Simulation summary

HSE06 on r2SCAN geometries predicts that a Ga atom (bonded to 4 O; 3.83 Å from the defect) at an O vacancy with one H 3.4 Å away (charge -1; as H on metal; the missing O was bonded to 2 Ga and 2 Zn; the metals nearest to the vacant site are Zn at 1.3 Å, Zn at 1.6 Å, Ga at 2.3 Å, In at 2.8 Å and Ga at 3.2 Å) in melt-quenched amorphous InGaZnO4 (quench rate 3 K/ps) (remark: such values missed their lab check; a learned potential made the glass; it may ionize in a larger cell; metals trap two of the electrons, and in HSE06 such forms are almost never as stable as charge +1; the sign means little, as η is near 1) has a quadrupole coupling C_Q of ⁷¹Ga of 18.7 MHz. HSE06 on r2SCAN geometries predicts that a Ga atom (bonded to 4 O at 1.80 to 1.85 Å) (the higher in coupling of 2 such) in amorphous-phase Ga2O3 (quenched, defect-free, sample ID 6) (remark: such values missed their lab check; a learned potential made the glass) has a quadrupole coupling C_Q of ⁷¹Ga of 13.2 MHz. r2SCAN meta-GGA gives a Ga atom (bonded to 4 O; 3.21 Å from the defect) at interstitial H (charge -1; as H on metal; nearest metals Ga at 1.6 Å, Zn at 2.7 Å, Ga at 3.1 Å, Ga at 3.2 Å and Zn at 3.3 Å) in amorphous indium gallium zinc oxide with an atomic ratio of In:Ga:Zn = 1:4:1 (remark: such values missed their lab check; a learned potential made the glass; usually not the lowest form at this charge) a quadrupole coupling C_Q of ⁷¹Ga of -8.9 MHz and a field-gradient asymmetry η of 0.71. LAK on r2SCAN geometries gives a Ga atom (bonded to 4 O; 3.72 Å from the defect) at interstitial H (charge -1; as H on metal; nearest metals Zn at 1.7 Å, Ga at 1.8 Å, Zn at 3.1 Å, Zn at 3.2 Å and Ga at 3.2 Å) in amorphous Ga-Zn mixed oxide with a molar Ga-to-Zn ratio of 1:1 (remark: such values missed their lab check; a learned potential made the glass; usually not the lowest form at this charge) a quadrupole coupling C_Q of ⁷¹Ga of 27.2 MHz. r2SCAN meta-GGA predicts that a Ga atom (bonded to 5 O; 3.04 Å from the defect) at interstitial H (charge +1; as a hydroxyl; nearest metals Ga at 2.4 Å, Ga at 2.5 Å, Ga at 2.6 Å, Ga at 3.0 Å and Ga at 3.4 Å) in amorphous In-Ga oxide (In:Ga = 1:5) (remark: such values missed their lab check; a learned potential made the glass) has a quadrupole coupling C_Q of ⁷¹Ga of 15.7 MHz and a field-gradient asymmetry η of 0.45. r2SCAN meta-GGA predicts that a Ga atom (neighbours O at 1.76, 1.76 and 1.79 Å; nearest metal Zn at 2.90 Å; 2.37 Å from the defect) at an O vacancy (charge +2; the missing O was bonded to 2 In and 2 Ga; nearest metals Ga at 2.4 Å, In at 2.5 Å, Ga at 2.6 Å, In at 2.9 Å and In at 3.6 Å) in amorphous indium gallium zinc oxide with an atomic ratio of In:Ga:Zn = 2:3:1 (remark: such values missed their lab check; a learned potential made the glass) has a quadrupole coupling C_Q of ⁷¹Ga of 65.1 MHz and a field-gradient asymmetry η of 0.06. HSE06 on r2SCAN geometries gives a Ga atom (bonded to 4 O at 1.86 to 1.94 Å) in amorphous In-Ga mixed oxide with a molar In-to-Ga ratio of 1:2 (quenched, defect-free, sample ID 6) (remark: such values missed their lab check; a learned potential made the glass) a quadrupole coupling C_Q of ⁷¹Ga of 15.9 MHz. LAK on r2SCAN geometries predicts that a Ga atom (bonded to 4 O; 3.74 Å from the defect) at an O vacancy with one H 2.8 Å away (charge -1; as H on metal; the missing O was bonded to 2 Ga and 1 Zn; the metals nearest to the vacant site are Ga at 1.5 Å, Ga at 1.5 Å, Zn at 2.6 Å, Ga at 3.5 Å and Zn at 3.5 Å) in amorphous Ga-Zn mixed oxide with a molar Ga-to-Zn ratio of 2:1 (remark: such values missed their lab check; a learned potential made the glass; metals trap two of the electrons) has a quadrupole coupling C_Q of ⁷¹Ga of 12.7 MHz. LAK on r2SCAN geometries gives a Ga atom (bonded to 4 O; 2.92 Å from the defect) at an O vacancy holding one H (charge -1; as H on metal; the missing O was bonded to 1 Ga and 2 Zn; nearest metals Ga at 1.8 Å, Zn at 1.9 Å, Zn at 2.5 Å, Ga at 2.9 Å and Zn at 3.4 Å) in amorphous indium gallium zinc oxide with an atomic ratio of In:Ga:Zn = 1:3:6 (remark: such values missed their lab check; a learned potential made the glass; it may ionize in a larger cell; metals trap two of the electrons, and in HSE06 such forms are almost never as stable as charge +1) a quadrupole coupling C_Q of ⁷¹Ga of 10.5 MHz. r2SCAN meta-GGA predicts that a Ga atom (bonded to 4 O at 1.82 to 1.87 Å) (the higher in coupling of 2 such) in amorphous In-Ga-Zn oxide (In:Ga:Zn = 1:2:1) (defect-free, quenched sample 7) (remark: such values missed their lab check; a learned potential made the glass) has a quadrupole coupling C_Q of ⁷¹Ga of 10.6 MHz and a field-gradient asymmetry η of 0.53. LAK on r2SCAN geometries predicts that a Ga atom (with a share of the trapped electrons; neighbours O at 1.84, 1.87 and 1.87 Å; nearest metal In at 2.60 Å; 3.5 Å from the defect) at an O vacancy holding one H (charge -1; as H on metal; the missing O was bonded to 4 In; nearest metals In at 2.2 Å, In at 2.3 Å, In at 2.5 Å, In at 2.6 Å and Ga at 3.5 Å) in amorphous indium gallium zinc oxide with an atomic ratio of In:Ga:Zn = 3:1:1 (remark: such values missed their lab check; a learned potential made the glass; it may ionize in a larger cell; metals trap two of the electrons, and in HSE06 such forms are almost never as stable as charge +1; the sign means little, as η is near 1) has a quadrupole coupling C_Q of ⁷¹Ga of 17.8 MHz and a field-gradient asymmetry η of 0.86. HSE06 on r2SCAN geometries predicts that a Ga atom (bonded to 4 O at 1.81 to 1.89 Å) in amorphous Ga-Zn mixed oxide with a molar Ga-to-Zn ratio of 1:5 (quenched, defect-free, sample ID 6) (remark: such values missed their lab check; a learned potential made the glass; the sign means little, as η is near 1) has a quadrupole coupling C_Q of ⁷¹Ga of -12.5 MHz.